Simulation summary

rev-vdW-DF2 predicts that hexagonal MoSe2TaTe2 in #187 (+2.4% (0001) biaxial strain) has a calculated energy band gap of 0.00 eV.